Simulation summary

compound	space group	system	theory	remark	result
Ti$_{5}$Ru$_{4}$Ga	No. 123	tin substituting for gallium, sublattice concentration 1/4	DFT (PBEsol)	-	density of states N(E) averaged over approximately E$_{F}$ ± 0.4 eV 0.652 states/eV per atom
Sc$_{4}$SnBiN$_{2}$	No. 187	oxygen substituting for nitrogen, sublattice concentration 1/8	r2SCAN+D3(BJ)	-	density of states N(E) averaged over approximately E$_{F}$ ± 0.4 eV 0.440 states/eV per atom
Sc$_{8}$As$_{4}$S$_{3}$	No. 12	-	r2SCAN-L	-	density of states N(E) averaged over approximately E$_{F}$ ± 0.4 eV 0.453 states/eV per atom
ZrW$_{2}$MoS$_{8}$	No. 8	neutral sulfur vacancy defect (site 4 of 4), periodic cell with 24 atoms	r2SCAN+SOC	doubtful: the average over energy may be far from the value at the Fermi level itself, and can even change the other way	density of states N(E) averaged over approximately E$_{F}$ ± 0.4 eV 0.251 states/eV per atom
LaAl2Si2	P-3m1	-	hybrid DFT (HSE06)	-	density of states N(E) averaged over approximately E$_{F}$ ± 0.4 eV 0.284 states/eV per atom
WIr$_{2}$Pd	No. 187	gold substituting for palladium, biaxial ε$_{∥}$ = +0.75% on (0001), 25% Au	DFT (r2SCAN)	-	density of states N(E) averaged over approximately E$_{F}$ ± 0.4 eV 0.560 states/eV per atom
B11 TiAg	-	bismuth substituting for titanium, sublattice concentration 1/16	DFT (PBEsol)	-	density of states N(E) averaged over approximately E$_{F}$ ± 0.4 eV 0.627 states/eV per atom
ZrFe$_{10}$Si$_{2}$	No. 12	tin substituting for silicon, sublattice concentration 1/4	HSEsol	-	density of states N(E) averaged over approximately E$_{F}$ ± 0.4 eV 0.374 states/eV per atom; spin polarization around the Fermi energy -21.76 %; total magnetization of the cell 51.16 μ_B; largest on-site spin moment 3.054 μ_B